Simulation summary

amorphous InGaZnO4 of low density (5.53 g/cm³), In atom (bonded to 6 O; to 5 O without the defect; 3.99 Å from the defect) at an O vacancy (charge +2; the missing O was bonded to 2 In and 2 Zn; nearest metals In at 2.0 Å, Zn at 2.5 Å, In at 2.6 Å, Zn at 3.1 Å and Zn at 3.3 Å)
functional: r2SCAN
remark: such values missed their lab check, which had only other elements; a learned potential made the glass; includes a lasting rearrangement of the glass
quadrupole coupling C_Q of ¹¹⁵In: 197 MHz
field-gradient asymmetry η: 0.85